DFT results

glassy HfSiAlOx (Hf:Si:Al = 55:34:11) by r2SCAN+rVV10 (remark: a learned potential made the glass; this method failed its lab check; its conductivities tend to be low) -> thermal conductivity (Allen-Feldman, 100 K) 0.322 W/m·K, thermal conductivity (Allen-Feldman, 150 K) 0.440 W/m·K, thermal conductivity (Allen-Feldman, 200 K) 0.529 W/m·K, thermal conductivity (Allen-Feldman, 250 K) 0.597 W/m·K, thermal conductivity (Allen-Feldman, 400 K) 0.717 W/m·K, thermal conductivity (Allen-Feldman, 500 K) 0.759 W/m·K
glassy Ge–Si–Te–Se (25 at.% Ge, 8 at.% Si, 14 at.% Te and 53 at.% Se) by r2SCAN+rVV10 (remark: a learned potential made the glass; this method failed its lab check; its conductivities tend to be low) -> thermal conductivity (Allen-Feldman, 100 K) 0.129 W/m·K, thermal conductivity (Allen-Feldman, 150 K) 0.136 W/m·K, thermal conductivity (Allen-Feldman, 200 K) 0.140 W/m·K, thermal conductivity (Allen-Feldman, 250 K) 0.141 W/m·K, thermal conductivity (Allen-Feldman, 400 K) 0.143 W/m·K, thermal conductivity (Allen-Feldman, 500 K) 0.144 W/m·K
glassy As–Te (33 at.% As and 67 at.% Te) by r2SCAN+rVV10 (remark: a learned potential made the glass; this method failed its lab check; its conductivities tend to be low) -> thermal conductivity (Allen-Feldman, 600 K) 0.138 W/m·K
amorphous Al80Ca20 oxynitride with 41% N by r2SCAN+rVV10 (remark: a learned potential made the glass; this method failed its lab check; its conductivities tend to be low) -> thermal conductivity (Allen-Feldman, 100 K) 0.523 W/m·K, thermal conductivity (Allen-Feldman, 150 K) 0.810 W/m·K, thermal conductivity (Allen-Feldman, 200 K) 1.02 W/m·K, thermal conductivity (Allen-Feldman, 250 K) 1.17 W/m·K, thermal conductivity (Allen-Feldman, 400 K) 1.42 W/m·K, thermal conductivity (Allen-Feldman, 500 K) 1.50 W/m·K
glassy AlSiLiOx (Al:Si:Li = 59:24:17) by r2SCAN+rVV10 (remark: a learned potential made the glass; this method failed its lab check; its conductivities tend to be low) -> thermal conductivity (Allen-Feldman, 100 K) 0.515 W/m·K, thermal conductivity (Allen-Feldman, 150 K) 0.779 W/m·K, thermal conductivity (Allen-Feldman, 200 K) 0.973 W/m·K, thermal conductivity (Allen-Feldman, 250 K) 1.11 W/m·K, thermal conductivity (Allen-Feldman, 400 K) 1.35 W/m·K, thermal conductivity (Allen-Feldman, 500 K) 1.43 W/m·K
glassy HfSiNbYOx (Hf:Si:Nb:Y = 36:26:23:15) by r2SCAN+rVV10 (remark: a learned potential made the glass; this method failed its lab check; its conductivities tend to be low) -> thermal conductivity (Allen-Feldman, 100 K) 0.370 W/m·K, thermal conductivity (Allen-Feldman, 150 K) 0.503 W/m·K, thermal conductivity (Allen-Feldman, 200 K) 0.599 W/m·K, thermal conductivity (Allen-Feldman, 250 K) 0.670 W/m·K, thermal conductivity (Allen-Feldman, 400 K) 0.789 W/m·K, thermal conductivity (Allen-Feldman, 500 K) 0.828 W/m·K
glassy tantalum bismuth oxide (Bi/(Ta+Bi) = 0.24) by r2SCAN+rVV10 (remark: a learned potential made the glass; this method failed its lab check; its conductivities tend to be low) -> thermal conductivity (Allen-Feldman, 100 K) 0.316 W/m·K, thermal conductivity (Allen-Feldman, 150 K) 0.422 W/m·K, thermal conductivity (Allen-Feldman, 200 K) 0.499 W/m·K, thermal conductivity (Allen-Feldman, 250 K) 0.556 W/m·K, thermal conductivity (Allen-Feldman, 400 K) 0.653 W/m·K, thermal conductivity (Allen-Feldman, 500 K) 0.685 W/m·K
amorphous La61Al29Ba10 oxide by r2SCAN+rVV10 (remark: a learned potential made the glass; this method failed its lab check; its conductivities tend to be low) -> thermal conductivity (Allen-Feldman, 100 K) 0.395 W/m·K, thermal conductivity (Allen-Feldman, 150 K) 0.519 W/m·K, thermal conductivity (Allen-Feldman, 200 K) 0.601 W/m·K, thermal conductivity (Allen-Feldman, 250 K) 0.655 W/m·K, thermal conductivity (Allen-Feldman, 400 K) 0.736 W/m·K, thermal conductivity (Allen-Feldman, 500 K) 0.759 W/m·K
glassy HfZrYSiOx (Hf:Zr:Y:Si = 54:27:10:9) by r2SCAN+rVV10 (remark: a learned potential made the glass; this method failed its lab check; its conductivities tend to be low) -> thermal conductivity (Allen-Feldman, 600 K) 0.988 W/m·K
glassy indium zinc aluminum oxide (Zn/(In+Zn+Al) = 0.12, Al/(In+Zn+Al) = 0.07) by r2SCAN+rVV10 (remark: a learned potential made the glass; this method failed its lab check; its conductivities tend to be low) -> thermal conductivity (Allen-Feldman, 100 K) 0.446 W/m·K, thermal conductivity (Allen-Feldman, 150 K) 0.582 W/m·K, thermal conductivity (Allen-Feldman, 200 K) 0.676 W/m·K, thermal conductivity (Allen-Feldman, 250 K) 0.739 W/m·K, thermal conductivity (Allen-Feldman, 400 K) 0.834 W/m·K, thermal conductivity (Allen-Feldman, 500 K) 0.862 W/m·K
glassy Si–C–O (75 at.% Si, 17 at.% C and 8 at.% O, mass density 2.451 g cm⁻³) by r2SCAN+rVV10 (remark: a learned potential made the glass; this method failed its lab check; its conductivities tend to be low) -> thermal conductivity (Allen-Feldman, 100 K) 0.407 W/m·K, thermal conductivity (Allen-Feldman, 150 K) 0.559 W/m·K, thermal conductivity (Allen-Feldman, 200 K) 0.650 W/m·K, thermal conductivity (Allen-Feldman, 250 K) 0.706 W/m·K, thermal conductivity (Allen-Feldman, 400 K) 0.781 W/m·K, thermal conductivity (Allen-Feldman, 500 K) 0.802 W/m·K
glassy ZrNbHfOx (Zr:Nb:Hf = 62:24:14) by r2SCAN+rVV10 (remark: a learned potential made the glass; this method failed its lab check; its conductivities tend to be low) -> thermal conductivity (Allen-Feldman, 100 K) 0.452 W/m·K, thermal conductivity (Allen-Feldman, 150 K) 0.643 W/m·K, thermal conductivity (Allen-Feldman, 200 K) 0.783 W/m·K, thermal conductivity (Allen-Feldman, 250 K) 0.882 W/m·K, thermal conductivity (Allen-Feldman, 400 K) 1.04 W/m·K, thermal conductivity (Allen-Feldman, 500 K) 1.09 W/m·K